{"compound": "Zr5Bi3P", "space_group": "P6_3/mcm", "method": "r²SCAN", "real relative permittivity (n² − k²) at 633 nm": 0.62, "Im(ε) at 633 nm": 22}
{"compound": "TlLa5Te4", "space_group": "I4/m", "method": "r2SCAN+rVV10", "real relative permittivity (n² − k²) at 633 nm": 0.73, "Im(ε) at 633 nm": 8.3}
{"compound": "LaPdGa3", "space_group": "I4mm", "method": "r²SCAN", "real relative permittivity (n² − k²) at 633 nm": -7.0, "Im(ε) at 633 nm": 19}
{"compound": "MoPd2Zn", "space_group": "P4/mmm", "method": "r²SCAN", "real relative permittivity (n² − k²) at 633 nm": -3.7, "Im(ε) at 633 nm": 25}
{"compound": "PdPt9Ga2", "space_group": "P4/mmm", "method": "r²SCAN", "real relative permittivity (n² − k²) at 633 nm": -9.2, "Im(ε) at 633 nm": 28}
{"compound": "Sc7Bi", "space_group": "Fm-3m", "method": "r²SCAN", "real relative permittivity (n² − k²) at 633 nm": -3.9, "Im(ε) at 633 nm": 16}
{"compound": "Ba3Sn5", "space_group": "Cmcm", "method": "r²SCAN", "real relative permittivity (n² − k²) at 633 nm": 9.7, "Im(ε) at 633 nm": 19}
{"compound": "Ca4Cu3Sb8", "space_group": "P-4m2", "method": "r2SCAN+rVV10", "real relative permittivity (n² − k²) at 633 nm": -7.0, "Im(ε) at 633 nm": 6.5}
{"compound": "Y3Mg3Rh2Ag", "space_group": "P-62m", "method": "r²SCAN", "real relative permittivity (n² − k²) at 633 nm": -5.0, "Im(ε) at 633 nm": 19}
{"compound": "LaPd8Ga4", "space_group": "I4/mmm", "method": "r²SCAN", "real relative permittivity (n² − k²) at 633 nm": -5.0, "Im(ε) at 633 nm": 19}
{"compound": "La2MgZn3In4", "space_group": "P-4m2", "method": "r²SCAN", "real relative permittivity (n² − k²) at 633 nm": -1.8, "Im(ε) at 633 nm": 22}
{"compound": "Ti3RhC", "space_group": "Cmcm", "method": "r²SCAN", "real relative permittivity (n² − k²) at 633 nm": -0.57, "Im(ε) at 633 nm": 22}